Calculated properties

crystal	space group	method	result
Fe15Ni17(02-21)	No. 166	DFT-PBEsol	surface energy σ 2.29 J/m²
ThC	No. 160	DFT-r2SCAN	G 38 GPa; E 104 GPa
PdTe4	No. 15	r2SCAN+rVV10	formation energy per atom -0.05 eV atom⁻¹
Tb3Cr3Te4	No. 6	DFT-r2SCAN	volume 29.0 Å³ per atom
Ba3YWAs5	No. 2	DFT-HSE06	magnetic moment 0.00 μB/atom
Cu2HgRuSe4	No. 10	r2SCAN+rVV10	volume 18.9 Å³ per atom
NiSn2O5	No. 9	r2SCAN+U+rVV10	formation energy per atom -1.72 eV atom⁻¹
Fe6BP2	No. 189	revTPSS	magnetic moment 1.26 μB/atom
CaTi4O8	P-1	r2SCAN+U	calculated E_g (direct) 0.95 eV
NbNiC	P4/nmm	DFT-PBEsol	volume 11.2 Å³ per atom
HfRu2Se6	No. 156	r2SCAN+rVV10	mass per unit volume 7.23 g/cm³; energy above the convex hull of competing phases 158 meV per atom; cohesive energy per atom 4.75 eV atom⁻¹
Cr2Mn(11-21)	No. 164	r2SCAN+rVV10	surface energy σ 2.23 J/m²